reaction Mo((CH3)3CN)2(N(CH3)2)2* → Mo(CH3C(CH2)(CH3)N)((CH3)3CN)(N(CH3)2)2* + H* on Mo(110) precovered with 3.4 C2H5 per nm², 1.75 nm² of surface per periodic cell by harmonic transition-state theory on RPBE//rev-vdW-DF2 (remark: the layer rearranges into a higher form than its reference, and a lower one may exist; may be too fast, as any rise to the separated fragments isn't counted) => log10 of the reactive sticking probability at 300 °C, assuming no blocking by the layer -46.3